{"compound": "rhombohedral In3AlAs3Sb", "space_group": "R3m", "system": "neutral Al_Sb, 32-atom simulation cell, with respect to the elemental phases", "method": "MACE-MPA-0 (machine-learned potential)", "defect formation energy [eV]": 1.11}
{"compound": "monoclinic AgGaSeTe", "space_group": "Cc", "system": "(010) surface plane, 4.3 Å thick film", "method": "HSE06@PBE", "ionization potential [eV]": 6.31}
{"compound": "cotunnite (PbCl2)", "space_group": "Pnma", "system": "(010) surface, 6.7 Å film", "method": "PBE", "calculated smallest direct gap [eV]": 2.756, "observed": "bulk PbCl2 (orthorhombic, Pnma): band gap 4.88 eV (298 K)"}
{"compound": "tetragonal Hf2SnSiO8", "space_group": "I-4m2", "system": "neutral V_Hf (8-fold site), 24-atom simulation cell, with respect to the elemental phases", "method": "r2SCAN+rVV10", "defect formation energy [eV]": 19.44}